When CuAuS4 in P2/c is calculated with r²SCAN, the shear modulus is 30.8 GPa, the Young's modulus is 77.5 GPa, the Poisson ratio is 0.26, the density is 5.65 g/cm³, the hydrostatic bulk modulus is 46.2 GPa and the universal anisotropy index is 1.8.